crystal & space group & case & theory & surface energy [J m⁻²] \\
\hline
(001)-oriented Sc2InN3 surface & Immm, #71 & 9.6 Å slab & MACE-MPA-0 (machine-learned potential) & 2.54 \\